Computed values

compound & space group & case & method & remark & result \\
\hline
RuCo4AlSi4 & Amm2 & - & r2SCAN & doubtful: it includes the strain energy of another functional's geometry & mixing energy relative to RuCo4Al5 and RuCo4Si5 in the Cmmm structure -55.30 meV per atom \\
CaH2F4 (010) surface & Fddd & 5.0 Å thick film & PBEsol & - & electron affinity χ 1.67 eV \\
skippenite (Bi2Se2Te) & R-3m & Si-for-Se substitution (SiSe), 1 of 14 replaced & rVV10 & - & ΔE_sub 2.35 eV \\
lanthanum bismuth indium oxide (LaBi3In4O12) & Pm & - & HSE06 & - & mixing energy relative to BiInO3 and LaInO3 in the Pnma structure 2.265 meV per atom \\
calcium nickel silicide (CaNi3Si2) & P6/mmm & Zr-for-Ca substitution (ZrCa), 1 of 6 replaced & r2SCAN & - & ΔE_sub -0.44 eV \\
Nb2Mo3 intermetallic & P4/mmm & - & r2SCAN & - & average volume per atom 16.5 Å³ per atom \\
MnFe2Co intermetallic & Pmm2 & - & HSE06 & - & calculated electronic band gap 0.00 eV \\
Hf3Co2Au3 intermetallic & P-62m & - & r2SCAN+rVV10 & - & calculated electronic band gap 0.00 eV \\
Y4Pd2Ag intermetallic & R-3m & In-for-Pd substitution (InPd), 1 of 8 replaced & r2SCAN+rVV10 & doubtful: it includes the strain energy of another functional's geometry & ΔE_sub 0.45 eV \\
Ti2Ta2Zn intermetallic & Fmmm & (010) surface, 8.7 Å thick film & LDA & doubtful: it includes the strain energy of another functional's geometry & surface energy γ 2.35 J/m2 \\
edgarite (Nb3FeS6) & - & Cr-for-Fe substitution (CrFe), 1 of 4 replaced & HISS & - & net spin magnetisation per cell 6.176 μB; maximum atom-resolved spin moment 3.093 μB \\
titanium chromium nitride (Ti2CrN3) & C2/m & Bi-for-Ti substitution (BiTi) (site 2 of 3), 8.33% Bi substitution & PBEsol & - & average DOS within approximately ±0.4 eV of the Fermi level 0.385 states/eV per atom; electron spin polarization in an energy window around EF -23.78 %; net spin magnetisation per cell 9.103 μB; maximum atom-resolved spin moment 1.799 μB \\
copper gallium oxide (Cu6GaO8) & I4/mmm & Ni-for-Cu substitution (NiCu), 1 of 12 replaced & r2SCAN & - & ΔE_sub -0.84 eV \\
TlCuBiCl6 & C2 & (100) surface, 3.5 Å film & HSE06 & - & mean NN distance 2.441 Å; slab thickness between the outermost nuclei 3.083 Å; closest atom–atom distance 2.210 Å \\
Sn3Ge3Si10 & Cm & In substituting for Ge (site 1 of 3), 1 in 6 & LDA & doubtful: it includes the strain energy of another functional's geometry & ΔE_sub 0.73 eV \\
MnGa5 intermetallic & I4/mcm & - & PBEsol & - & average DOS within approximately ±0.4 eV of the Fermi level 0.618 states/eV per atom; electron spin polarization in an energy window around EF -14.32 %; maximum atom-resolved spin moment 1.394 μB \\
HfPtNiZn intermetallic & I-4m2 & neutral Hf-on-Pt antisite (HfPt), 32-atom supercell & PBEsol & - & average DOS within approximately ±0.4 eV of the Fermi level 0.539 states/eV per atom \\
Au3Cu intermetallic & R-3m & (11-20) surface, 8.5 Å thick film & r2SCAN+SOC & doubtful: it includes the strain energy of another functional's geometry & surface energy γ 1.23 J/m2 \\
Mn5Fe2Ni3 intermetallic & Cmmm & (110) surface, 4.6 Å thick film & PBEsol & doubtful & work function 4.31 eV \\
D022 NbAl3 & I4/mmm & Be-for-Al substitution (BeAl) (site 1 of 2), 16.7% Be substitution & HSE06 & - & average DOS within approximately ±0.4 eV of the Fermi level 0.251 states/eV per atom \\
Hg3ZnSe2Te2 & R3m & neutral Hg-on-Se antisite (next to 1 Hg and 3 Zn), 32-atom cell, from the pure elements & PBEsol & - & formation enthalpy 2.11 eV \\
Ti5Co3 intermetallic & P4/mmm & Ta-for-Ti substitution (TaTi) (site 1 of 3), 1 of 20 replaced & PBEsol & - & average DOS within approximately ±0.4 eV of the Fermi level 1.009 states/eV per atom; electron spin polarization in an energy window around EF 0.41 %; net spin magnetisation per cell 2.466 μB; maximum atom-resolved spin moment 0.465 μB \\
InGeTe & R-3m & Al-for-In substitution (AlIn), 1 of 8 replaced & r2SCAN+rVV10 & - & ΔE_sub -0.22 eV \\
Sc2Se & P63/mmc & Ta substituting for Sc, 1 in 16 & r2SCAN & - & average DOS within approximately ±0.4 eV of the Fermi level 1.139 states/eV per atom \\